[r2SCAN] orthorhombic LiH2AsOF6 [No. 74], neutral H vacancy, pure-element reservoirs, 44-atom supercell: formation enthalpy = 3.3 eV
[LDA] orthorhombic ordered Cd0.75Zn0.25Se [No. 38], neutral Zn vacancy, pure-element reservoirs, 32-atom supercell: formation enthalpy = 3.2 eV
[r2SCAN+SOC] monoclinic MgCd2Zn3Te6 [No. 6], neutral Te vacancy (site 2 of 6), pure-element reservoirs, 24-atom supercell (remark: doubtful: it includes the strain energy of another functional's geometry): formation enthalpy = 3.3 eV
[PBEsol] orthorhombic Ba2AuZn3 [No. 69], neutral Ba vacancy (next to 2 Au and 10 Zn), pure-element reservoirs, 36-atom supercell: formation enthalpy = 2.7 eV
[HSE06] trigonal Mg2Zr4CN [No. 164], neutral N vacancy, pure-element reservoirs, 32-atom supercell (remark: doubtful: it includes the strain energy of another functional's geometry): formation enthalpy = 4.0 eV
[HSE06] Sn3P4 [R-3m], neutral P-on-Sn antisite (3-fold site), 28-atom cell, Sn-rich (remark: doubtful: it includes the strain energy of another functional's geometry): formation enthalpy = 0.7 eV
[r2SCAN+rVV10] tetragonal ordered Mg0.5Cd0.25Hg0.25Te [No. 82], neutral Mg vacancy (site 2 of 2), pure-element reservoirs, 32-atom supercell (remark: doubtful: it includes the strain energy of another functional's geometry): formation enthalpy = 3.9 eV
[PET-OMAD-S (machine-learned potential)] tetragonal Zn2SnSe4 [No. 111], neutral Se vacancy, pure-element reservoirs, 28-atom supercell: formation enthalpy = 1.6 eV
[BEEF-vdW] YAg9Bi2 [C2/m], neutral Y-on-Ag antisite (site 1 of 3), 36-atom cell, from the pure elements (remark: doubtful: it includes the strain energy of another functional's geometry): formation enthalpy = -0.5 eV
[r2SCAN] monoclinic ordered Sn0.5Ge0.5Te [No. 6], neutral Ge on the Sn site (site 2 of 2), pure-element reservoirs, 32-atom supercell: formation enthalpy = 0.5 eV
[PBEsol] rhombohedral ordered Mg0.5Zn0.5Ga2O4 [No. 160], neutral Ga vacancy (6-fold site), pure-element reservoirs, 56-atom supercell: formation enthalpy = 9.0 eV
[r2SCAN-L] hexagonal Ti6CuAl [No. 187], neutral Ti vacancy (site 2 of 2), pure-element reservoirs, 24-atom supercell (remark: doubtful: it includes the strain energy of another functional's geometry): formation enthalpy = 1.8 eV
[PBEsol] orthorhombic Cu2CdGeS2Te2 [No. 42], neutral S interstitial, pure-element reservoirs, 32-atom supercell: formation enthalpy = 1.0 eV
[BEEF-vdW] cubic RuPtZnAl [No. 216], neutral Zn on the Ru site, pure-element reservoirs, 32-atom supercell (remark: doubtful: it includes the strain energy of another functional's geometry): formation enthalpy = 0.5 eV
[SCAN+rVV10] monoclinic Ag3In5Sn [No. 8], neutral In vacancy (site 2 of 5), pure-element reservoirs, 27-atom supercell (remark: doubtful: it includes the strain energy of another functional's geometry): formation enthalpy = 0.5 eV
[PBEsol] rhombohedral Rb3K2AgSb2 [No. 166], neutral Sb vacancy, pure-element reservoirs, 32-atom supercell: formation enthalpy = 2.8 eV
[LDA] tetragonal LiHg2AlSe4 [No. 82], neutral Al interstitial, pure-element reservoirs, 40-atom supercell (remark: doubtful: it includes the strain energy of another functional's geometry): formation enthalpy = 1.2 eV
[r2SCAN+D3(BJ)] TiMoSe4 [Cm], neutral Mo-on-Ti antisite, 36-atom cell, from the pure elements: formation enthalpy = 0.9 eV
[r2SCAN-L] tetragonal Mn2Pt9Sn [No. 123], neutral Pt vacancy (site 4 of 4), pure-element reservoirs, 24-atom supercell (remark: doubtful: it includes the strain energy of another functional's geometry): formation enthalpy = 0.7 eV
[SevenNet-0 (machine-learned potential)] tetragonal Mg2AuAg [No. 123], neutral N in an interstitial position, pure-element reservoirs, 32-atom supercell (remark: doubtful: it relaxed to a cell whose proportions differ from the given one's by over 8%): formation enthalpy = 0.4 eV
[PBEsol] hexagonal Ti5As3 [No. 193], neutral As vacancy, titanium-rich, 32 atoms/cell: formation enthalpy = 1.3 eV
[r2SCAN] CuRh2O4 [Fd-3m], neutral Cu vacancy, 28-atom cell, from the pure elements: formation enthalpy = 1.4 eV
[HSE06] orthorhombic Nb2Rh3Ni3 [No. 47], neutral Rh on the Ni site (next to 4 Nb, 4 Ni and 4 Rh), pure-element reservoirs, 32-atom supercell (remark: doubtful: it includes the strain energy of another functional's geometry): formation enthalpy = -0.6 eV
[PET-OMat-S+D3(BJ) (machine-learned potential)] monoclinic ordered Mg0.125Zn0.875O [No. 8], neutral Zn vacancy (site 3 of 7), pure-element reservoirs, 32-atom supercell: formation enthalpy = 5.5 eV